Q: What does PBE give for Ca<sub>2</sub>RbAsSe (I-4m2) (remark: doubtful)?
A: The mean electronic relative permittivity is 5.326 and the long-wavelength refractive index (mean over directions) is 2.308.

Task: estimate the PBE result for θ-TaN (P-6m2).
Answer: lowest optical phonon at the zone centre (negative if imaginary) 516.4 cm⁻¹

Task: estimate the HSE06@PBE result for a sheet of Ga<sub>2</sub>TeSe.
Answer: calculated smallest direct gap 1.944 eV

Q: What does PBEsol give for VMo2N3 (P-6m2) (+2.4% biaxial strain in the (11-20) plane)?
A: The calculated band gap is 0.0 eV.

Task: estimate the r2SCAN result for CoIrRuTa (Pmmm) (remark: doubtful: it includes the strain energy of another functional's geometry).
Answer: formation energy -0.4 eV/atom

Task: estimate the SCAN result for AlGa<sub>2</sub>As<sub>3</sub> (Cm) (remark: doubtful: it includes the strain energy of another functional's geometry).
Answer: formation energy -0.4 eV/atom

Task: estimate the PBEsol result for ZnScGe (P-62m).
Answer: formation energy -0.6 eV/atom

Q: What does SevenNet-l3i5 (machine-learned potential) give for Ga<sub>2</sub>PAs (Pm)?
A: The volume is 22 Å³/atom.